GW (G₀W₀@PBEsol) gives SrZrO$_2$S (P4/mmm) a calculated E$_{gap}$ of 3.07 eV.